r2SCAN+rVV10//rev-vdW-DF2 gives cleavage of Pt(CH₃)(CO)* into Pt(CH₃)* and CO* on PtSi(011) terminated by Si (axis convention b < a < c) (remark: the same calculation in rev-vdW-DF2 missed its lab check; a pose with a barely broken bond is lower) an activation barrier from the adsorbed reactant of 1.14 eV.
r2SCAN+rVV10//rev-vdW-DF2 gives the reaction Cu(CH3N(CH3)CH2C(CH3)O)* → Cu* + CH3N(CH3)CH2C(CH3)O* on Cu(111) (remark: the same calculation in rev-vdW-DF2 missed its lab check; DFT didn't follow the whole path) an activation barrier from the adsorbed reactant of 0.78 eV.
r2SCAN+rVV10//rev-vdW-DF2 predicts that Si₃H₈* dissociation into SiH₃SiHSiH₃* and H* on the Si-terminated (112) surface of tetragonal MoSi₂ with 12.1 preadsorbed O atoms per nm² (1.24 nm² cell) (remark: the same calculation in rev-vdW-DF2 missed its lab check on clean surfaces' barriers; the surface itself rearranges; the layer has a lower arrangement that the search missed; may include a further rebuilding of the surface) has an activation barrier from the adsorbed reactant of 1.17 eV and a reverse activation barrier from the separately adsorbed products of 1.76 eV.
r2SCAN+rVV10//rev-vdW-DF2 gives *TiHNCl → *TiHN + *Cl on the N/Ti-terminated TiN(100) facet (remark: the same calculation in rev-vdW-DF2 missed its lab check) an activation barrier from the adsorbed reactant of 1.44 eV.
rev-vdW-DF2 predicts that COH* dissociation into OH* and C* on Ir(211) (remark: this method missed its lab check) has an activation barrier from the adsorbed reactant of 1.30 eV.
rev-vdW-DF2 predicts that the reaction CH2OH* → CHOH* + H* on Al/Co-terminated CoAl(110) (remark: this method missed its lab check) has an activation barrier from the adsorbed reactant of 0.17 eV.
r2SCAN+rVV10//rev-vdW-DF2 predicts that the reaction Al(CH3)Br* → AlBr* + CH3* on Mo(111) (remark: the same calculation in rev-vdW-DF2 missed its lab check) has an activation barrier from the adsorbed reactant of 0.50 eV.
optB88-vdW//rev-vdW-DF2 predicts that the reaction TiBr* → Ti* + Br* on Si-terminated C54-TiSi2(111) precovered with 8.8 Si per nm² (1.36 nm² cell) (remark: the same calculation in rev-vdW-DF2 missed its lab check on clean surfaces' barriers) has an activation barrier from the adsorbed reactant of 1.03 eV, a reverse activation barrier from the separately adsorbed products of 0.15 eV and an energy of the transition state less that on the clean surface, both relative to the gas of 0.00 eV.